Calculated properties

one-shot HSE06 on r²SCAN+rVV10 orbitals and geometries run on Pca2_1 ZrO2 (111) slab in vacuum (5 cation layers), polar axis c, with 4 H2O taken up on each face and 1 × (H⁺ taken off on the positive face and H⁺ added on the negative face) per 46 Å² cell (remark: not checked against measurements) finished: surface energy γ (mean of both faces, relative to the crystal and free H2O at 0 K) = -0.18 J/m2, energy measured from the monoclinic (P21/c) bulk and a reservoir of free H2O at 0 K = 10.8 meV per cation, relative energy of the parent bulk polymorph, referenced to bulk monoclinic P21/c = 62.4 meV per cation, E_ads(H2O) per cell vs. the bare slab (negative = favourable) = -8.146 eV
r²SCAN+rVV10//rev-vdW-DF2 run on dissociation of SiOC(CH3)(CHC(CH3)(O))* into acac* and Si* on Ir(111), acac: acetylacetonate (remark: not checked against measurements) finished: ΔE_rxn (species adsorbed separately) = 0.34 eV
r²SCAN-D4//ωB97X-D3(BJ) run on the gas-phase dissociation TaF4(NH2) → TaF3(NH2) + F (remark: not checked against measurements) finished: BDE(0 K) = 6.33 eV
r²SCAN+rVV10 run on C (carbon) (P63/mmc, #194), graphitic structure, in tension along [2-1-10], other stresses relaxed finished: volumetric strain at a tensile strain of 1% = 1.1 %, volumetric strain at a tensile strain of 2.5% = 2.4 %, volumetric strain at a tensile strain of 5% = 4.4 %, volumetric strain at a tensile strain of 7.5% = 6.2 %, volumetric strain at a tensile strain of 10% = 9.0 %, volumetric strain at a tensile strain of 12.5% = 11.6 %
rev-vdW-DF2 run on CNH2* → CNH* + H* on the Si-terminated C54-TiSi2(111) surface (remark: this method missed its lab check) finished: transition-state energy relative to the adsorbed reactant = 1.00 eV
rev-vdW-DF2//r²SCAN+rVV10 run on clean (110) surface of molybdenum, reaction Mo(C6H6)2 → C12H11Mo* + H* (by C-H scission), 1.12 nm² cell (remark: r2SCAN+rVV10 missed its lab check on barriers; crowded by its periodic images; the adsorbed molecule has a nearly broken bond) finished: surface reaction barrier starting from the adsorbed state = 1.07 eV
HSE06//r²SCAN+rVV10 run on 1L MoS2, oxygen-for-sulfur substitution, 8.6 atoms/nm², reaction S(surface) + 1/2 O2(g) → O(surface) + 1/2 S2(g), 1.40 nm² cell (remark: not checked against measurements) finished: ΔE_r averaged over coverage from 0 to this value = -0.07 eV
r2SCAN run on amorphous In-Zn oxide (In:Zn = 2:1), In atom (bonded to 6 O; 3.80 Å from the defect) at an O vacancy (charge +2; the missing O was bonded to 4 In; nearest metals In at 2.0 Å, In at 2.1 Å, In at 2.3 Å, In at 2.6 Å and In at 3.4 Å) (remark: such values missed their lab check, which had only other elements; a learned potential made the glass) finished: ¹¹⁵In NMR quadrupolar coupling parameter C_Q = -244 MHz, electric-field-gradient (EFG) asymmetry η = 0.58
r2SCAN run on amorphous mixed oxide of indium, gallium and zinc in the atomic proportions 2:1:1, O atom (bonded to 1 In and 2 Ga; 3.75 Å from the defect) at an O vacancy holding two H (charge +2; as one H on metal and a hydroxyl; the missing O was bonded to 3 In; nearest metals In at 1.9 Å, In at 2.1 Å, In at 2.3 Å, In at 3.1 Å and Ga at 3.3 Å) (remark: not checked against measurements; a learned potential made the glass; without the cell's charged background, about 0.2 eV higher per unit of positive charge; with the core hole its sign may differ) finished: O 1s BE shift (initial state only) vs. mean O BE of the defect-free film = 0.17 eV, initial-state O 1s core-level binding energy shift relative to the same atom in the defect-free structure = 0.12 eV
ωB97M-V//r²SCAN+rVV10 run on amorphous Si2N2O functionalized with NH2 at 1.7/nm², OH at 3.4/nm² and NH at 3.4/nm², BCl3 adsorbed, 1.18 nm² cell (remark: not checked against measurements; includes a surface proton's move; one patch of a glass that a learned potential made; the slab has a lower form) finished: adsorption energy for molecular (undissociated) adsorption, negative if favourable = -1.56 eV
rev-vdW-DF2 run on Si(100)-(2×1):H with one H bonded to each Si of every dimer, band of the C-H stretch of CH bonded to two C and Hf (5 modes per cell) at the reacting site after the step Si-H* + HfCp(NMe2)3 → Si-Hf(C5H5)(NMe2)2* + HNMe2, 1.2 nm² cell (remark: the product may have lower forms) finished: ⟨d⟩ of the stretching bonds = 1.089 Å
RPBE//r²SCAN+rVV10 run on GaN(10-10) from a bare start, with 4.1 N per nm² substituted, each by 3 Cl, reaction N(surface) + 3 HCl(g) → 3 Cl(surface) + NH3(g), 0.99 nm² cell (remark: not checked against measurements; a rebuilt layer, which a real surface needn't reach) finished: ΔE_r averaged over coverage from 0 to this value = -2.47 eV, average reaction energy from 3.0 per nm² to this coverage = -1.66 eV